Formula, Symmetry, Functional, Width of the clear window above the lowest plasmon [eV], Width of the hyperbolic range of photon energy [eV], Chroma C*, Lightness L*, Redness a*, Yellowness b*
LiSc4Se5, No. 166, r2SCAN+rVV10, 0.00, 0.26, 23, 39, 8, -22
CaP2Pd2Sr, No. 187, r²SCAN, 0.00, 0.61, 4, 71, 0.00, 4
AuC16HgK3, No. 187, r²SCAN, 0.10, 0.71, 19, 49, -13, -14
Br2IrY2, No. 194, r²SCAN, 0.20, 0.50, 15, 61, -15, -1
Nb3S6Tl, No. 189, r²SCAN, 1.13, 0.60, 8, 62, -4, -7
Nb2O5Sr2, No. 123, r²SCAN, 0.00, 0.00, 35, 61, 27, 21
Na3Cu4Se4, P2/m, r2SCAN+rVV10, 0.00, 1.19, 2, 52, 0.00, -2
S4Ti3, No. 176, r²SCAN, 0.00, 0.00, 5, 67, -3, 3